First-principles data

Crystal & Symmetry & Case & Theory & Result & expt. \\
\hline
orthorhombic iron monoboride & Cmcm & +1.5% uniaxial strain along [010] & LDA & net spin moment 0.6 μ_B/atom & unstrained FeB (FeB type, Pnma): saturation moment per atom = 0.56 μB (bulk magnetic measurements) \\
tetragonal Ti2W2N3 & I4/mmm & - & AM05 & mean density of states in a window of roughly ±0.2 eV centred on EF 0.350 states/eV per atom & - \\
rhombohedral Mg3CrO6 & R3 & - & PBEsol & computed band gap Eg 0.8 eV & - \\
trigonal MgCdZn4Te6 & P3m1 & - & RS-DDH & computed band gap Eg 1.9 eV & - \\